ωB97X-D3(BJ) gives gaseous MoCl4(PMe3)⁺ (doublet, cation of: tetrachloro(trimethylphosphine)molybdenum) a max. bond angle Cl-Mo-P of 143 degrees.